DFT results

Q: What does r2SCAN molecular dynamics give for the recoil ejection of Sr from the surface of bare tetragonal SrTiO3(001), SrO-ended (kick along the outward normal to the Sr atom, which has 8 Sr-O bonds to the surface and lies 0.19 Å below the highest atom, 1.21 nm² cell at 0 K, one trajectory after a recoil of 11.77 eV)?
A: The atomic-sphere magnetic moment of the Sr at t = 102.47 fs is 0.08 Bohr magnetons, the atomic-sphere magnetic moment of the Sr at t = 132.47 fs is 0.07 Bohr magnetons and the atomic-sphere magnetic moment of the Sr at t = 171.47 fs is 0.03 Bohr magnetons.